When a germanium-on-silicon substitution in monoclinic V4SiSb2 (C2/c, #15) (1 out of 4) is calculated with HSE, the substitution energy is 1.15 eV.
When Bi substituting for Zn (site 1 of 2) in Zn3Ta2O8 (C2/c) (1 in 6) is calculated with GGA-PBEsol, the substitution energy is 2.98 eV.
We ran HSE06+D3(BJ) on a copper-on-gold substitution in orthorhombic gold difluoride (Cmce, #64) (1 out of 8) (remark: doubtful: it includes the strain energy of another functional's geometry) and found that its substitution energy is -5.11 eV.
We ran GGA-PBEsol on Sb substituting for Si in LiInSi2O6 (C2/c) (1 in 8) (remark: doubtful) and found that its substitution energy is 6.21 eV.
We ran r²SCAN on a sodium-on-hafnium substitution in monoclinic hafnium germanate (C2/c, #15) (1 out of 4) and found that its substitution energy is 12.69 eV.
When a gold-on-copper substitution in tetragonal PtAgCu2 (I4/mmm, #139) (1 out of 16) is calculated with GGA-PBEsol, the substitution energy is 0.31 eV.
When Br substituting for Se (site 2 of 6) in BiAs3Se6 (P21/m) (1 in 24) is calculated with PET-OMat-S+D3(BJ) (machine-learned potential), the substitution energy is -0.60 eV.
When an iodine-on-selenium substitution (site 3 of 4) in monoclinic Cd2ZnSSe2 (Pm, #6) (1 out of 8) is calculated with HSE, the substitution energy is 1.67 eV.
When a hafnium-on-scandium substitution in hexagonal Sc3RuAl3Sn2 (P-62m, #189) (1 out of 9) is calculated with PET-MAD-S 1.6 (machine-learned potential), the substitution energy is 0.66 eV.
We ran r²SCAN on Au substituting for Ag in SrAgO2 (P4/mmm) (1 in 8) and found that its substitution energy is -0.08 eV.
When Zn substituting for In (11-fold site) in Pt2In3 (P-3m1) (1 in 18) is calculated with MACE-MPA-0 (machine-learned potential), the substitution energy is 0.16 eV.
When Se substituting for O (next to 1 W) in wolframite-type MgWO4 (P2/c) (1 in 16) is calculated with r²SCAN, the substitution energy is 5.50 eV.